Computed values

At the DFT-HSE06 level, missing O atom near the interface of amorphous Al₂O₃ with amorphous SiO₂ (0.5 Å from interface 2 on the amorphous Al₂O₃ side, bonded to 3 Al atoms, EF at the valence-band top of amorphous Al₂O₃, relative to molecular O₂) (remark: one site in one model; includes a wider rearrangement of the stack; not converged with the cell's size; not checked against measurements) shows an E^f (q = +1) of 2.86 eV.
According to scalar-relativistic Hartree-Fock, an isolated pair of neutral Se and Os atoms (lowest electronic state found, relative to the separate atoms) (remark: not checked against measurements; lacks spin-orbit coupling, which matters here) has an E_int at R = 1.1 Å of 132.0 eV, an E_int at R = 1.2 Å of 83.95 eV, an E_int at R = 1.3 Å of 53.06 eV, an E_int at R = 1.4 Å of 33.43 eV, an E_int at R = 1.5 Å of 20.89 eV and an E_int at R = 1.6 Å of 12.60 eV.
According to DFT-r2SCAN, 1/3[2-1-10](01-11) slip in hexagonal tungsten carbide (WC) in P-6m2 (remark: not checked against measurements) has an unstable stacking fault energy γ_usf with relaxation only normal to the slip plane of 3619 mJ/m², a u_max/u_slip on the γ-line, with relaxation only perpendicular to the slip plane of 0.5 and a maximum restoring stress, relaxation along the plane normal only of 41.83 GPa.
At the HSE06-D3//r²SCAN+rVV10 level, CoCp(CO)2 adsorbed on α-cristobalite SiO2(101) with 4.9 single silanols per nm² (coverage 0.61 per nm², intact) (remark: the same calculation in r2SCAN+rVV10 missed its lab check) shows a binding energy to the surface (negative if bound) of -0.83 eV.
According to r²SCAN+rVV10//rev-vdW-DF2, the dissociation of adsorbed MoOBr₃ into adsorbed MoOBr₂ and Br on C-precovered Mo(110) (8.9 C atoms per nm²) (in-plane cell area 1.12 nm²) (remark: the same calculation in rev-vdW-DF2 missed its lab check on clean surfaces' barriers; the surface itself rearranges; the layer rearranges into a higher form than its reference, and a lower one may exist; an adsorbed state may be short-lived; the layer rearranges into a lower form than its reference; the layer has a lower arrangement that the search missed; may include a further rebuilding of the surface) has a reverse activation energy relative to the separately adsorbed products of 1.15 eV.
At the RPBE//rev-vdW-DF2 level, the reaction SiBr3CH3* → SiBr2CH3* + Br* on Si-terminated Mo3Si(110) (remark: an adsorbed state has a lower form, perhaps behind a barrier; DFT didn't follow the whole path; the reactant is unbound in this method, so this means little) shows an activation energy (Ea) relative to the adsorbed reactant state of 0.38 eV.
According to harmonic transition-state theory on RPBE//rev-vdW-DF2, the loss of one H atom from adsorbed CH₂CH(CH₂)O to the Ir(111) surface, leaving CH₂CH(CH)O* and H* has a base-10 logarithm of the forward reaction rate constant in s⁻¹ at 200 °C of 4.7, a base-10 logarithm of the forward reaction rate constant in s⁻¹ at 300 °C of 6.1, a base-10 logarithm of the forward reaction rate constant in s⁻¹ at 400 °C of 7.2 and a log10 of the reverse rate constant in s⁻¹ at 300 °C, per site at unit coverages of 9.0.
According to r²SCAN+rVV10, single Cd atom on free-standing graphene with a C monovacancy whose 3 edge atoms are substituted by N (adatom at its binding site) has a Cd Bader charge of 0.64 e, a Hirshfeld atomic spin moment, Cd of 0.81 μB, a net spin moment of 1 μB and a shortest Cd-N distance of 2.30 Å.